{"formula": "Mn2SeTe", "sg": "P-6m2", "xc": "BLYP", "highest spin moment of any atom [μ_B]": 3.924}
{"formula": "orthorhombic ordered Mg0.5Zn0.5O", "sg": "Cmmm, #65", "xc": "PET-OMAD-S (machine-learned potential)", "remark": "without LO-TO splitting", "highest Γ-point phonon frequency [1/cm]": 584}
{"formula": "trigonal SnNbS2Se2", "sg": "P3m1, #156", "xc": "PBE+D3(BJ)", "remark": "doubtful", "average DOS within approximately ±0.4 eV of the Fermi level [states/eV per atom]": 0.544}
{"formula": "orthorhombic K4CoBi2", "sg": "C222_1, #20", "xc": "PBE", "net magnetic moment μ [μB/atom]": 0.0}